{"compound": "monoclinic ZrO2", "system": "V_O–Nb_Zr center, charge 0, spin 1/2, on the O site with 4 Zr at a mean 2.21 Å, about C1 symmetry, nucleus: Zr with 6 O at 2.07 to 2.22 Å, 3.39 Å from the atom with the most spin", "method": "DD-PBE0 on HSE06 geometries", "remark": "hardly checked against measurements for such a metal; the isotropic part is numerically unsure by about 3 MHz; the isotropic part lacks core polarization", "isotropic ⁹¹Zr hyperfine coupling a [MHz]": 12.6}
{"compound": "ordered Hf0.5Zr0.5O2", "space_group": "Pc, #7", "system": "S_O, polar orthorhombic phase, Hf and Zr in alternate (001) planes, charge -1, spin 1/2, on the O site with 1 Hf and 2 Zr at a mean 2.11 Å, about C1 symmetry, nucleus: Zr with 7 O at 2.09 to 2.22 Å, 3.19 Å from the atom with the most spin", "method": "PBEsol on HSE06 geometries", "remark": "hardly checked against measurements for such a metal; much of the isotropic part may be the PAW potential's error; the isotropic part is numerically unsure by about 3 MHz; the orbital term is left out, and may be large; the isotropic part lacks core polarization", "isotropic ⁹¹Zr hyperfine coupling a [MHz]": 26.2}